{"compound": "cubic Y2O3", "space_group": "No. 206", "system": "complex of yttrium-site germanium and yttrium-site calcium, charge +2, spin 1, on the Y site with 6 O at a mean 2.28 Å and the Y site with 6 O at a mean 2.28 Å, about C1 symmetry, nucleus: Y with 6 O at 2.20 to 2.46 Å, 4.7 Å from the atom with the most spin", "method": "DD-PBE0 on HSE06 geometries", "net spin on the atom (in its Voronoi cell) [electrons]": -0.013}
{"compound": "amorphous InGaZnO4", "system": "O atom (of a hydroxyl; neighbours Zn at 2.03 Å (which has 4 O), Zn at 2.07 Å (5 O), In at 2.35 Å (6 O); H at 0.970 Å; 0.97 Å from the defect) at interstitial H (charge +1; as a hydroxyl; nearest metals In at 2.5 Å, Zn at 2.5 Å, Zn at 2.5 Å, Ga at 2.8 Å and Zn at 3.1 Å)", "method": "r²SCAN", "remark": "not checked against measurements; a learned potential made the glass; without the cell's charged background, about 0.2 eV higher per unit of positive charge; with the core hole its sign may differ", "initial-state O 1s binding-energy shift (relative to its element's mean in the defect-free film) [eV]": 1.44, "initial-state O 1s binding-energy shift (relative to the same atom without the defect) [eV]": 2.00}
{"compound": "otherwise clean (10-10)-oriented AlN surface", "system": "reaction NH3(g) + H* → NH2* + H2(g) (exchange with a surface group; the molecule's H atom bonds to the surface group's H atom, and the rest of the molecule stays on the surface) at a surface Al atom, 1.23 nm² surface cell", "method": "ωB97M-V//r2SCAN+rVV10", "remark": "not checked against measurements; a higher saddle may lie on the way; the barrier may be largely the molecule's release from another site; the saddle covers only a later part of the step; the saddle covers only part of the step; the saddle may be that of another motion", "reverse barrier (from the adsorbed products) [eV]": 0.03}
{"compound": "Ni at the Σ13 (320)[001] symmetric tilt grain boundary in fcc Cu", "system": "one solute atom per 0.69 nm²", "method": "RPBE", "remark": "only its sign in r2SCAN was checked against measurements", "Rice-Wang change in the work of separation per solute atom (negative if embrittling) (solute at its most stable site on either fracture surface) [eV]": 0.02}
{"compound": "the aqueous reaction HF + Al(OH)2(NHAlF2(H2O))(H2O) → Al(OH)2(NH2)(H2O) + AlF3(H2O)", "system": "undissociated molecules at 1 mol/L in pure water, no explicit solvent", "method": "DLPNO-CCSD(T)/CBS//B3LYP-D4 plus ωB97M-V/SMD solvation", "remark": "checked against only a few measurements; the continuum hydrates HF too weakly", "Gibbs energy of reaction at 25 °C [kJ/mol]": -88.2}
{"compound": "amorphous In-Zn oxide (In:Zn = 5:1)", "system": "O atom (bonded to 4 In; 3.03 Å from the defect) at an O vacancy holding one H (charge +1; as H on metal; the missing O was bonded to 2 In and 1 Zn; nearest metals Zn at 1.9 Å, In at 2.2 Å, In at 2.5 Å, Zn at 3.2 Å and In at 3.2 Å)", "method": "LAK on r2SCAN geometries", "remark": "such values missed their lab check; a learned potential made the glass; the sign means little, as η is near 1", "quadrupole coupling C_Q of ¹⁷O [MHz]": 1.96}
{"compound": "antipolar orthorhombic Hf0.5Zr0.5O2 (Pbca) with 3.12% of the cations replaced by Y and 1.56% of the anions by H", "system": "zero external stress, random alloy modelled by one Zr16Hf15YO63H SQS", "method": "r2SCAN+rVV10", "remark": "not checked against measurements", "shortest edge of the pseudocubic cell [Å]": 5.020, "middle edge of the pseudocubic cell [Å]": 5.076, "longest edge of the pseudocubic cell [Å]": 5.244}
{"compound": "Langmuir–Hinshelwood step Ru(OH)* + H* → Ru* + H2O* on the Al/Ru-terminated (110) face of RuAl", "method": "rev-vdW-DF2", "remark": "the saddle is only one stage's, and another may be higher; DFT didn't follow the whole path", "Ru-O distance in the transition state (breaking bond) [Å]": 2.06, "O-H distance in the transition state (forming bond) [Å]": 1.34, "magnitude of the transition state's imaginary frequency (rigid slab) [cm-1]": 1346, "net Bader charge on the adsorbate in the transition state [e]": -0.52, "zero-point correction to the forward barrier [eV]": -0.04}
{"compound": "a free-standing (100) film of 6 cation layers cut from polar orthorhombic (Pca21) ZrO2", "system": "polar axis c, 1×2 cell, bare, doped with 1 Be for Zr and 1 O vacancy per 51 Å² cell, dopants in the middle layers", "method": "r2SCAN+rVV10", "remark": "not checked against measurements; the doped film is only metastable", "mean change on doping in the bond vectors of cation layer 1 (counted from the surface, mean of both faces) [Å]": 0.17, "mean change on doping in the bond vectors of cation layer 2 (counted from the surface, mean of both faces) [Å]": 0.23, "mean change on doping in the bond vectors of cation layer 3 (counted from the surface, mean of both faces) [Å]": 0.40}
{"compound": "a-In–Ga–Zn–O with cation ratio In:Ga:Zn = 3:2:1", "system": "In atom (neighbours O at 2.13, 2.17, 2.17 and 2.22 Å; H at 1.79 Å; nearest metal In at 3.25 Å; 1.79 Å from the defect) at an O vacancy holding one H (charge -1; as H on metal; the missing O was bonded to 2 In, 1 Ga and 1 Zn; nearest metals Ga at 2.1 Å, In at 2.1 Å, Zn at 2.5 Å, In at 2.5 Å and In at 3.6 Å)", "method": "LAK on r2SCAN geometries", "remark": "such values missed their lab check, which had only other elements; a learned potential made the glass; metals trap two of the electrons, and in HSE06 such forms are almost never as stable as charge +1; includes a lasting rearrangement of the glass", "quadrupole coupling C_Q of ¹¹⁵In [MHz]": 360, "field-gradient asymmetry η": 0.62}
{"compound": "perovskite CaTiO3 with 1 Zn substituting for Ti and 1 O vacancy per 8 formula units", "system": "0 K clamped monodomain response, lowest-energy atomic arrangement found, zero-stress geometry in P1, axes a_pc ≤ b_pc ≤ c_pc", "method": "r2SCAN+rVV10 with PBEsol's Born charges and ε∞", "remark": "this method missed its lab check; the cell is polar, so this may be a frozen ferroelectric's response; r2SCAN+rVV10 overestimates undoped CaTiO3's permittivity", "mean static permittivity": 121, "static permittivity along a": 106, "static permittivity along b": 133, "static permittivity along c": 124}
{"compound": "Cl replacing Si at the bcc Ta(110)/C54 TiSi2(001) coincidence interface", "system": "substituting for Si 3.5 Å from the interface plane, one solute atom per 1.18 nm², matched at 6:15 surface cells, rotated by 10.7°, Ta strained by 1.6% and 0.2%, with a the shortest axis and c the longest", "method": "r²SCAN", "remark": "not checked against measurements; an idealized interface, with no sites tried inside the Ta", "segregation energy from a substitutional site in bulk TiSi2 (negative if bound) [eV]": -0.70}
{"compound": "4H-SiC", "system": "complex of carbon-site sulfur and silicon-site gallium, 4H, Q = 0, total spin S = 1/2, h-site C and h-site Si, approximate C1 site symmetry", "method": "DD-PBE0 on HSE06 geometries", "remark": "may not be the lowest state of this charge; the cell is far too small for this state; sensitive to the k-mesh", "net spin on all the C atoms [electrons]": 0.25, "net spin on all the Ga atoms [electrons]": 0.00, "net spin on all the S atoms [electrons]": 0.03, "net spin on all the Si atoms [electrons]": 0.73}
{"compound": "reaction H2* → 2 H* on Si-terminated IrSi(011) (axes b < a < c) precovered with 8.9 Cl per nm²", "system": "surface cell area 1.57 nm²", "method": "harmonic transition-state theory on RPBE//rev-vdW-DF2", "remark": "the reactant is unbound in this method, so this means little", "log10 of the forward rate constant in s⁻¹ (200 °C)": 12.8, "log10 of the forward rate constant in s⁻¹ (300 °C)": 12.8, "log10 of the forward rate constant in s⁻¹ (400 °C)": 12.8}
{"compound": "bare GaSb(110)", "system": "etch step *Ga + *SbH2 + HCl(g) → *Ga-Cl + SbH3(g) (HCl turning SbH2 into SbH3; once the site has reacted with 2 HCl), 1.58 nm² cell", "method": "HSE06-D3(BJ)//r2SCAN+rVV10", "remark": "not checked against measurements; a higher saddle may lie on the way; the saddle covers only a later part of the step", "activation barrier (from the adsorbed state) [eV]": 0.79, "transition-state energy (relative to the separated reactants) [eV]": 0.31}
{"compound": "HCOOH* → HCO* + OH* on CH2CHCHCH2-precovered Ru(0001) (2.0 CH2CHCHCH2/nm²)", "system": "surface cell area 1.02 nm²", "method": "harmonic transition-state theory on RPBE//rev-vdW-DF2", "log10 of the forward rate constant in s⁻¹ (200 °C)": 6.5, "log10 of the forward rate constant in s⁻¹ (300 °C)": 7.6, "log10 of the forward rate constant in s⁻¹ (400 °C)": 8.3}